Simulation summary

VOBr [No. 59] was studied in r2SCAN+U+rVV10, where its mean phonon frequency (V) equals 270 cm-1, its mean phonon frequency (O) equals 446 cm-1 and its mean phonon frequency (Br) equals 122 cm-1.

DyPt3B [No. 99] was studied in r²SCAN, where its mean phonon frequency (Dy) equals 95 cm-1, its mean phonon frequency (Pt) equals 117 cm-1 and its mean phonon frequency (B) equals 478 cm-1.

RbCuO2 [No. 63] was studied in r²SCAN, where its mean phonon frequency (Rb) equals 85 cm-1, its mean phonon frequency (Cu) equals 282 cm-1 and its mean phonon frequency (O) equals 425 cm-1.

Mn2Ga2S5 [P-3m1] was studied in r2SCAN+rVV10, where its mean phonon frequency (Mn) equals 139 cm-1, its mean phonon frequency (Ga) equals 179 cm-1 and its mean phonon frequency (S) equals 247 cm-1.

Y2ScInS6 [No. 146] was studied in r²SCAN, where its mean phonon frequency (Y) equals 140 cm-1, its mean phonon frequency (Sc) equals 201 cm-1, its mean phonon frequency (In) equals 110 cm-1 and its mean phonon frequency (S) equals 226 cm-1.

BeSnSb2 [I-42d] was studied in r2SCAN+rVV10, where its mean phonon frequency (Be) equals 442 cm-1, its mean phonon frequency (Sn) equals 131 cm-1 and its mean phonon frequency (Sb) equals 122 cm-1.

Within r²SCAN, CaC2O4 [No. 53] is found to have a mean phonon frequency (Ca) of 230 cm-1, a mean phonon frequency (C) of 966 cm-1 and a mean phonon frequency (O) of 501 cm-1.

Within r2SCAN+rVV10, Pb2HgO2I2 [No. 12] is found to have a mean phonon frequency (Pb) of 73 cm-1, a mean phonon frequency (Hg) of 85 cm-1, a mean phonon frequency (O) of 350 cm-1 and a mean phonon frequency (I) of 71 cm-1.

full-Heusler Fe2TaAl [No. 225] was studied in r²SCAN, where its mean phonon frequency (Fe) equals 265 cm-1, its mean phonon frequency (Ta) equals 161 cm-1 and its mean phonon frequency (Al) equals 340 cm-1.

zinc-blende GeSi [F-43m] was studied in r²SCAN, where its mean phonon frequency (Ge) equals 191 cm-1 and its mean phonon frequency (Si) equals 338 cm-1.

Within r2SCAN+U, Ca2MoO4 [No. 61] is found to have a mean phonon frequency (Ca) of 222 cm-1, a mean phonon frequency (Mo) of 244 cm-1 and a mean phonon frequency (O) of 401 cm-1.

Within r²SCAN, C15b ZrCu5 is found to have a mean phonon frequency (Zr) of 142 cm-1 and a mean phonon frequency (Cu) of 169 cm-1.

Within r²SCAN, Ag2Cr3SbS8 [R-3m] is found to have a mean phonon frequency of 223 cm-1, a Debye temperature of the mean phonon frequency of 428 K, a widest phonon gap of 0 cm-1, a zero point energy of 41.5 meV/atom and an isochoric specific heat at 298 K of 0.417 J/(g K).

MgHgSeS [No. 160] was studied in r2SCAN+rVV10, where its mean phonon frequency (Mg) equals 241 cm-1, its mean phonon frequency (Hg) equals 60 cm-1, its mean phonon frequency (Se) equals 148 cm-1 and its mean phonon frequency (S) equals 226 cm-1.

Within r2SCAN+U, BiMnWO6 [No. 9] is found to have a mean phonon frequency (Bi) of 90 cm-1, a mean phonon frequency (Mn) of 274 cm-1, a mean phonon frequency (W) of 178 cm-1 and a mean phonon frequency (O) of 425 cm-1.

Sc2S3 [R-3] was studied in r²SCAN, where its mean phonon frequency (Sc) equals 209 cm-1 and its mean phonon frequency (S) equals 238 cm-1.

BaSe2O5 [P21/c] was studied in r²SCAN, where its mean phonon frequency (Ba) equals 90 cm-1, its mean phonon frequency (Se) equals 244 cm-1 and its mean phonon frequency (O) equals 399 cm-1.

MgRuO4 [P2/c] was studied in r²SCAN, where its mean phonon frequency (Mg) equals 299 cm-1, its mean phonon frequency (Ru) equals 267 cm-1 and its mean phonon frequency (O) equals 450 cm-1.

Within r²SCAN, Ti2Fe3Sb2 [No. 160] is found to have a mean phonon frequency of 202 cm-1, a Debye temperature of the mean phonon frequency of 388 K, a widest phonon gap of 0 cm-1, a zero point energy of 37.6 meV/atom and an isochoric specific heat at 298 K of 0.317 J/(g K).

Within r²SCAN, AgSiF5 [C2/c] is found to have a mean phonon frequency (Ag) of 81 cm-1, a mean phonon frequency (Si) of 547 cm-1 and a mean phonon frequency (F) of 360 cm-1.

Within r²SCAN, SrCuSbOSe2 [No. 11] is found to have a mean phonon frequency (Sr) of 120 cm-1, a mean phonon frequency (Cu) of 99 cm-1, a mean phonon frequency (Sb) of 116 cm-1, a mean phonon frequency (O) of 388 cm-1 and a mean phonon frequency (Se) of 128 cm-1.

Within r2SCAN+rVV10, PtSe2O5 [No. 15] is found to have a mean phonon frequency (Pt) of 137 cm-1, a mean phonon frequency (Se) of 256 cm-1 and a mean phonon frequency (O) of 456 cm-1.

Within r2SCAN+rVV10, Bi2ZnF12 [No. 2] is found to have a mean phonon frequency (Bi) of 151 cm-1, a mean phonon frequency (Zn) of 186 cm-1 and a mean phonon frequency (F) of 295 cm-1.

Within r²SCAN, scheelite HoVO4 is found to have a mean phonon frequency (Ho) of 129 cm-1, a mean phonon frequency (V) of 407 cm-1 and a mean phonon frequency (O) of 447 cm-1.

NiVO4 [No. 12] was studied in r2SCAN+U, where its mean phonon frequency equals 403 cm-1, its Debye temperature of the mean phonon frequency equals 773 K, its widest phonon gap equals 99 cm-1, its zero point energy equals 74.9 meV/atom and its isochoric specific heat at 298 K equals 0.627 J/(g K).

Cu2MgGeSe4 [No. 121] was studied in r²SCAN, where its mean phonon frequency (Cu) equals 118 cm-1, its mean phonon frequency (Mg) equals 236 cm-1, its mean phonon frequency (Ge) equals 192 cm-1 and its mean phonon frequency (Se) equals 153 cm-1.

Within r2SCAN+rVV10, Mn2PS6 [No. 162] is found to have a mean phonon frequency of 269 cm-1, a Debye temperature of the mean phonon frequency of 516 K, a widest phonon gap of 0 cm-1, a zero point energy of 50.0 meV/atom and an isochoric specific heat at 298 K of 0.581 J/(g K).

L21 Pd2MnAl was studied in r²SCAN, where its mean phonon frequency (Pd) equals 117 cm-1, its mean phonon frequency (Mn) equals 199 cm-1 and its mean phonon frequency (Al) equals 243 cm-1.

Sr2ZnSi2O7 [No. 113] was studied in r²SCAN, where its mean phonon frequency (Sr) equals 133 cm-1, its mean phonon frequency (Zn) equals 196 cm-1, its mean phonon frequency (Si) equals 590 cm-1 and its mean phonon frequency (O) equals 478 cm-1.

AgScZrS4 [No. 74] was studied in r²SCAN, where its mean phonon frequency (Ag) equals 84 cm-1, its mean phonon frequency (Sc) equals 202 cm-1, its mean phonon frequency (Zr) equals 146 cm-1 and its mean phonon frequency (S) equals 245 cm-1.

Within r2SCAN+rVV10, W7MoSe16 [No. 187] is found to have a mean phonon frequency (W) of 168 cm-1, a mean phonon frequency (Mo) of 238 cm-1 and a mean phonon frequency (Se) of 200 cm-1.

La3MnS6 [No. 36] was studied in r2SCAN+rVV10, where its mean phonon frequency equals 173 cm-1, its Debye temperature of the mean phonon frequency equals 332 K, its widest phonon gap equals 0 cm-1, its zero point energy equals 32.2 meV/atom and its isochoric specific heat at 298 K equals 0.351 J/(g K).